DFT results

hexagonal ordered Sn0.5Si0.5O2 (P-6m2, no. 187), on the lattice of GeSiO4
functional: DFT (r2SCAN)
mean electron effective mass: 0.65 m_e

tetragonal barium aluminum tantalate (P4/mmm, no. 123)
functional: r2SCAN+D3(BJ)-ATM
elastic constant C33: 245.9 GPa
elastic constant C44: 134.6 GPa
Poisson's ratio (Hill average): 0.225
longitudinal speed of sound in a polycrystal: 6.682 km/s
transverse speed of sound in a polycrystal: 3.982 km/s
elastic Debye temperature: 561.3 K

tetragonal Co6ZnGeC2 (P4/mmm, no. 123), +1.6% biaxial strain in the (001) plane
functional: DFT-LDA
lattice constant a: 3.707 Å
lattice constant c: 7.248 Å
density: 8.597 g/cm³
mean distance to the nearest neighbour: 1.978 Å
shortest distance from C to its first shell of neighbours: 1.787 Å
longest distance from C to its first shell of neighbours: 1.857 Å

Pb2CoWS6 (Fm-3m), at 8 GPa
functional: DFT-LDA
largest spin moment on one atom: 0.492 μB

trigonal ordered Sn0.25Si0.25Ge0.5 (P3m1, no. 156), P3m1 order with 17% unlike pairs
functional: GFN1-xTB (tight binding)
volume: 26 Å³/atom

monoclinic PtNi3Si4 (Pm, no. 6)
functional: DFT (r2SCAN)
density of states within about 0.2 eV of the Fermi level: 0.247 states/eV per atom

monoclinic In2CuSn (C2/m, no. 12), at 0.5 GPa
functional: DFT (PBE)
computed band gap: 0.0 eV

tetragonal ordered PbS0.2Te0.8 (I4/mmm, no. 139), +3% uniaxial strain along [100]
functional: DFT (PBE)
energy relative to the unstrained cell: 4.337 meV/atom
uniaxial stress, positive in tension: 1.384 GPa

cubic Pb2SrIrO6 (Fm-3m, no. 225)
functional: MACE-MPA-0 (machine-learned potential)
volume: 16 Å³/atom

cubic IrCoCuAl (F-43m, no. 216)
functional: MACE-MPA-0 (machine-learned potential)
formation energy: -0.3 eV/atom

rhombohedral PbNi3SnS2 (R-3m, no. 166), +1.2% biaxial strain in the (0001) plane
functional: DFT (PBE)
lattice constant a: 5.591 Å
lattice constant c: 13.75 Å
density: 7.576 g/cm³
mean distance to the nearest neighbour: 2.366 Å
shortest distance from Sn to its first shell of neighbours: 2.796 Å
longest distance from Sn to its first shell of neighbours: 2.796 Å

orthorhombic ordered Ga0.25Al0.75As (Amm2, no. 38), +2.4% biaxial strain in the (100) plane, other dimensions held
functional: GFN1-xTB (tight binding)
lowest optical phonon at the zone centre (negative if imaginary): 46.43 cm⁻¹

monoclinic HfVO4 (Pc, no. 7), spins alternating (001) planes
functional: DFT (r2SCAN)
net magnetic moment: 0.0 μB/atom

Li2CuTeS3I (Cm)
functional: PBE0
computed band gap: 2.8 eV

H4NF phase I, -0.5% biaxial strain in the (0001) plane
functional: DFT-LDA
lattice constant a: 4.320 Å
lattice constant c: 7.085 Å
density: 1.074 g/cm³
mean distance to the nearest neighbour: 1.147 Å
shortest distance from H to its first shell of neighbours: 1.059 Å
longest distance from H to its first shell of neighbours: 1.059 Å
lab value: unstrained H4NF (solid, P63mc): density = 1.015 g/cm³ (printed as specific gravity); unstrained H4NF (wurtzite, P63mc): a = 4.439, c = 7.163 Å (X-ray diffraction)

orthorhombic TiGeO4 (Pmn21, no. 31)
functional: DFT (PBEsol)
computed band gap: 1.6 eV

tetragonal Cu3Al (P4/mmm, no. 123)
functional: DFT (PBE)
lowest optical phonon at the zone centre (negative if imaginary): 148.0 cm⁻¹

tetragonal HgZn2Sn3P6 (P-4m2, no. 115), +3% biaxial strain in the (001) plane
functional: hybrid DFT (HSE06)
computed band gap: 0.6 eV

rhombohedral Al3AsSe3 (R3m, no. 160)
functional: WC
computed band gap: 0.0 eV

tetragonal ordered Zn0.5Hg0.5La2Se4 (I-4, no. 82), +1% biaxial strain in the (001) plane
functional: PET-OMat-S (machine-learned potential)
volume: 33 Å³/atom

BiAsTa2O4S4, sheet, on the lattice of BiPTa2O4S4
functional: hybrid DFT (HSE06)
computed smallest direct gap: 3.129 eV

tetragonal lutetium tantalate (P-4m2, no. 115)
functional: MACE-MPA-0+D3(BJ) (machine-learned potential)
lowest optical phonon at the zone centre (negative if imaginary): -91.75 cm⁻¹

alpha-cobalt, -4.5% biaxial strain in the (0001) plane
functional: MEAM (force field)
lowest optical phonon at the zone centre (negative if imaginary): 149.5 cm⁻¹

tetragonal PtPbSeTe (P4/mmm, no. 123)
functional: DFT (r2SCAN)
density: 10.21 g/cm³
mean distance to the nearest neighbour: 2.885 Å
lattice constant a: 4.079 Å
lattice constant c: 5.953 Å
mean distance from the Pb site to its 6 nearest neighbours: 2.915 Å

hexagonal LuGaO3 (P63/mmc, no. 194), -0.5% biaxial strain in the (0001) plane
functional: PET-OMAD-S (machine-learned potential)
remark: without LO-TO splitting
highest zone-center phonon frequency: 630 cm-1

tetragonal HfCo2Si (P4/mmm, no. 123), -1% uniaxial strain along [110]
functional: DFT (PBEsol)
lattice constant a: 2.767 Å
lattice constant c: 6.489 Å
density: 10.84 g/cm³
mean distance to the nearest neighbour: 2.446 Å
shortest distance from Hf to its first shell of neighbours: 2.735 Å
longest distance from Hf to its first shell of neighbours: 2.767 Å

tetragonal Ba3TiO5 (I4/mcm, no. 140), +1% biaxial strain in the (110) plane, other dimensions held
functional: PET-OMAD-S+D3(BJ) (machine-learned potential)
energy relative to the unstrained cell: 1.935 meV/atom
mean in-plane stress, positive in tension: 1.801 GPa

orthorhombic potassium triselenide (Cmc21, no. 36), -1% biaxial strain in the (010) plane
functional: DFT-LDA
hole mass (harmonic mean over directions): 0.879 m_e
energy relative to the unstrained cell: 0.918 meV/atom
mean in-plane stress, positive in tension: -0.533 GPa

monoclinic MgZn2O3 (Cm, no. 8)
functional: DFT (PBE)
mean electron effective mass: 0.22 m_e

monoclinic ordered In0.2Al0.8P0.5Sb0.5 (Cm, no. 8), +4.5% uniaxial strain along [010], other dimensions held
functional: HSE06@PBE
computed band gap: 1.3 eV

rhombohedral Bi2RuFeO6 (R3, no. 146), +1.6% biaxial strain in the (0001) plane, other dimensions held
functional: DFT (PBE)
net magnetic moment: 0.4 μB/atom

TaRhS4, 2D sheet
functional: rSCAN
ionization energy: 6.1 eV